Calculated properties

Crystal, System, Method, Remark, ¹⁷O C_Q magnitude averaged over all sites [MHz], Average absolute nuclear quadrupole coupling constant (C_Q) of ¹⁷O for the 70 sites with 3-fold metal coordination [MHz], Average absolute nuclear quadrupole coupling constant (C_Q) of ¹⁷O for the 26 sites with 4-fold metal coordination [MHz]
low-density amorphous structure of InGaZnO₄ at 4.75 grams per cubic centimetre, "96 O atoms, no defects, quench #6", LAK on r²SCAN geometries, such values missed their lab check; a learned potential made the glass, 4.00, 4.59, 2.41